Computed values

DD-PBE0 on HSE06 geometries predicts that the B-Mg pair (BN–MgB) in h-BN in P6_3/mmc, no. 194 (at the measured lattice, charge +2, spin 1/2, about Cs symmetry, nucleus: B with 3 N at 1.43 to 1.48 Å, 2.52 Å from the atom with the most spin, mean of 2 alike) has a ¹¹B Fermi contact term A_iso of 16.7 MHz, a ¹¹B anisotropic hyperfine constant b (A∥ = a + 2b) of 1.58 MHz, a boron-11 quadrupole coupling constant (QCC) of 3.74 MHz and a Voronoi spin population of the atom of 0.012 electrons.